{"formula": "Li5PS4Cl2", "sg": "Amm2", "xc": "TPSS", "electron effective mass [m0]": 1.23}
{"formula": "Zn3HgS3Se", "sg": "P3m1", "xc": "WC", "electron effective mass [m0]": 0.11}
{"formula": "strontium bismuth tantalum oxide (Sr2BiTaO6)", "sg": "Pmm2", "xc": "GGA-PBE", "electron effective mass [m0]": 2.58}
{"formula": "elpasolite (dipotassium sodium aluminum hexafluoride)", "case": "+2% equibiaxial strain in (111)", "xc": "r²SCAN", "electron effective mass [m0]": 0.54}
{"formula": "lead(II) zirconate", "sg": "Amm2", "case": "+1.6% biaxial strain parallel to (001), zero out-of-plane strain", "xc": "LAK", "electron effective mass [m0]": 0.38}
{"formula": "Ge4SnSiN8", "sg": "R3m", "case": "-1% biaxial strain in the (0001) plane", "xc": "r²SCAN", "electron effective mass [m0]": 0.38}
{"formula": "cadmium mercury chloride (Cd2HgCl6)", "sg": "Immm", "xc": "GGA-PBEsol", "electron effective mass [m0]": 0.29}
{"formula": "Sb2SeTe2", "case": "sheet, biaxial in-plane strain ε = +2.25%", "xc": "GGA-PBE", "electron effective mass [m0]": 0.10}
{"formula": "α-quartz-type gallium(III) arsenate", "sg": "P3121", "xc": "GGA-PBEsol", "electron effective mass [m0]": 0.42}
{"formula": "cubic caesium lead bromide", "case": "applied [001]–[110] shear of +2.25%", "xc": "LAK", "electron effective mass [m0]": 0.26}
{"formula": "InB6N7", "sg": "Fmm2", "xc": "r²SCAN+D3(BJ)", "electron effective mass [m0]": 0.50}
{"formula": "magnesium zinc oxide (MgZnO2)", "sg": "Pmn21", "case": "+1% equibiaxial strain in (001)", "xc": "GGA-PBE", "electron effective mass [m0]": 0.26}